Simulation summary

| compound | space group | system | theory | remark | result |
|---|---|---|---|---|---|
| SiH2CH3* → CH3* + SiH2* step on the Ni/Si-terminated NiSi(010) slab (bulk axes ordered b < a < c) | - | - | harmonic transition-state theory on RPBE//rev-vdW-DF2 | - | base-10 logarithm of the per-site reverse rate constant in s⁻¹ at 300 °C and unit coverages 1.4 |
| initially bare Si(100), with buckled dimers (p(2×2)), after adding 10.2 Cl per nm² | - | one impact of a neutral 35 eV Ar atom, incident along the normal, on a line that passes 1.55 Å from Cl 0.7 Å below the top and 1.81 Å from Cl 1.9 Å below the top, slab at 0 K | r2SCAN+rVV10 on r2SCAN geometries | not checked against measurements; a longer run might end differently; one trajectory, not a mean | E(relaxed slab) + E(departed species at rest) − E(initial slab) − E(free projectile) 4.12 eV |
| gaseous Zn(Me-amd)2 | - | name: bis(N,N'-dimethylacetamidinato)zinc | binary-encounter-Bethe (BEB) theory on Hartree-Fock orbitals with an ωB97M-V threshold | this method missed its lab check | peak value of the total electron ionisation cross-section Q_ion 31.3 Å² |
| wurtzite GaN | P63mc | interstitial Mo, charge +2, spin 1, about Cs symmetry, nucleus: Mo with 6 N at 2.08 to 2.43 Å and 5 Ga at 2.31 to 2.69 Å, part of the defect and with the most spin | r2SCAN on HSE06 geometries | - | N↑ − N↓ in the atom's Voronoi cell 1.444 electrons |
| indium at the Σ3 (110) twist boundary in body-centered cubic molybdenum | - | one solute per 0.84 nm² of boundary area | PBEsol | only its sign in r2SCAN was checked against measurements | solute-induced change in the work of separation per solute atom in the Rice-Wang model, lowest-energy site on either fracture surface (negative = embrittling) -2.08 eV |
| gallium dangling bond back-bonded to three N atoms with an H atom added, near the interface of SiO2 on the polar faces of Al0.25Ga0.75N | - | 0.6 Å into Al0.25Ga0.75N from its metal-face (0001) plane, which forms interface 1 with SiO2 | r2SCAN | one site in one model; shallow levels aren't counted; a lower structure may be missing; a form with H as a separate proton is probably lower | q (E_VBM ≤ EF ≤ E_CBM, Al0.25Ga0.75N) 0.00 e |
| hydroxylated m-ZrO2(001) with 7.5 bridging OH/nm² | - | band of the bend of OH bonded to Mo and two Zr (the lower in wavenumber of 2 such; one mode per cell) at the reacting site after the step O-H* + MoO2Cl2 → O-MoO2Cl* + HCl, in-plane cell area of 1.1 nm² | r2SCAN+rVV10 | not checked against measurements; the product may have lower forms; less sure, as it couples to atoms that were held | infrared intensity per cell for polarization perpendicular to the surface 1.9 km/mol |
| hydroxylated monoclinic HfO2(-111), with 2.3 terminal OH and 2.3 bridging OH per nm² | - | reaction O-H* + O-Hf(NEt2)3* → (O)2Hf(NEt2)2* + HNEt2 (later ligand exchange; following O-H* + Hf(NEt2)4 → O-Hf(NEt2)3* + HNEt2; the grafted Hf is bonded to two O of the surface), 1.31 nm² cell | r2SCAN+rVV10 | this method missed its lab check on barriers; a higher saddle may lie on the way; the path ends above the lowest product, and the step's own rise may be far lower | overall reaction barrier, maximum energy rise from any state to a subsequent state, including product desorption 1.22 eV |
| CH3CH* dissociation into CH3* and CH* on the Hf/N-terminated HfN(100) surface | - | - | rev-vdW-DF2 | this method missed its lab check | activation energy (Ea) relative to the adsorbed reactant state 1.71 eV |
| exit-channel complex of the gas-phase IrCl3 + SiH2Cl2 → IrHCl2 + SiHCl3 ligand exchange | - | triplet multiplicity | ωB97X-D3(BJ) | - | Si-Cl bond distance (bond that forms during the reaction) 2.04 angstrom; Si–Cl Mayer BO (bond made in the reaction) 1.14 |
| interstitial H near the interface of pseudomorphic Al0.5Ga0.5N on GaN(0001) | - | 6.3 Å into the Al0.5Ga0.5N from interface 1, the Ga face, (0001), of GaN against Al0.5Ga0.5N, bonded to 1 Ga + 1 N at charge +1, bonded to 2 Al + 1 Ga at charge -1, Fermi level at the VBM of GaN, against H2 molecules | HISS | one site in one model; its depth differs with its charge; not checked against measurements | formation energy for a defect charge of -1 5.37 eV |
| α-Al2O3 | R-3c | Y on Al's site next to a vacancy of O, net spin 0 μB at charge +2 and 1 μB at charge +1, in a metastable form at charge +2 | r2SCAN | - | ΔQ in the one-dimensional configuration coordinate diagram (+2/+1) 1.64 amu^½ Å; ΔR_max between charge states +2 and +1 0.18 angstrom |
| bare GaSb(110) | - | etch step CH3F(g) → CH3 (on 1 Sb) + F (on 1 Ga) (CH3F breaking its C-F bond), 1.58 nm² cell | transition-state theory on RPBE//r2SCAN+rVV10 | not checked against measurements | log10 of the reaction rate per free site in s⁻¹ from the gas phase at 1 Torr and 25 °C -13.3; log10 of the reaction rate per free site in s⁻¹ from the gas phase at 1 Torr and 250 °C -6.8; log10 of the reaction rate per free site in s⁻¹ from the gas phase at 1 Torr and 600 °C -3.1 |
| the gas-phase protolysis GeH4 + PH3 → GeH3PH2 + H2 | - | - | ωB97M-V//ωB97X-D3(BJ) | - | ΔrH(298 K) -5.0 kJ mol⁻¹; ΔrG(100 °C, 1 bar) -3.5 kJ mol⁻¹; ΔrG(200 °C, 1 bar) -3.7 kJ mol⁻¹; ΔrG(300 °C, 1 bar) -4.3 kJ mol⁻¹; ΔrG(400 °C, 1 bar) -5.2 kJ mol⁻¹ |
| Br-adsorbed Pd(111) (θ = 15.3 Br/nm², initially adsorbate-free surface) | - | reaction 1/2 Br2(g) → Br(surface), surface area of 0.79 nm² per cell | r2SCAN+rVV10 | this method missed its lab check; a rebuilt layer, which a real surface needn't reach; its electronic state is in doubt; r2SCAN+rVV10's magnetism here may be an artefact | ΔEr averaged over coverage from 0 to this value -1.15 eV; mean ΔE_rxn from 11.5 nm⁻² up to this coverage -0.57 eV |
| a free-standing (001) film of 6 cation layers cut from monoclinic (P21/c) HfO2 | - | 2×1 cell, bare, doped with 1 Ba for Hf and 1 O vacancy per 53 Å² cell, dopants in the second cation layer | r2SCAN+rVV10 | not checked against measurements; the k-mesh can miss a band edge | ionisation potential of the dopant-side surface 7.48 eV; ionization energy (IE) on the side opposite the dopants 7.42 eV; EA (surface nearest the dopants) 3.29 eV; EA (far face) 3.23 eV; theoretical band-gap energy (counting any surface states) 4.2 eV |